First-principles data

compound & symmetry & case & method & calculated VBM–CBM gap [eV] \\
\hline
rhombohedral C3S & R3m, No. 160 & -3.6% biaxial strain in the (10-10) plane & DFT-HSE06 & 4.7 \\